{"compound": "low quartz (silicon(IV) oxide)", "system": "Si-site vacancy (V_{Si}), charge -1, spin 1/2, about C1 symmetry, nucleus: O with 1 O at 1.44 Å and 1 Si at 1.74 Å, part of the defect, 2.92 Å from the atom with the most spin", "method": "DD-PBE0 on HSE06 geometries", "remark": "this charge is never the stable one", "¹⁷O hyperfine coupling (Axx + Ayy + Azz)/3 [MHz]": -0.51, "anisotropic ¹⁷O hyperfine coupling constant b (A∥ = a + 2b) [MHz]": -0.75, "e²qQ/h for ¹⁷O [MHz]": -20.8, "net spin within the atom's Voronoi cell [electrons]": 0.000}